Simulation summary

hydroxylated m-HfO2(-111) (2.3 terminal and 2.3 bridging OH nm⁻²) after exchange of 4.6 OH nm⁻² for F, 1.31 nm² cell by r²SCAN+rVV10 (remark: from a provisional projection) → mean F-Hf ICOHP (added F bonded to 2 Hf) -3.94 eV, mean F-Hf bond order ICOBI (added F bonded to 2 Hf) 0.41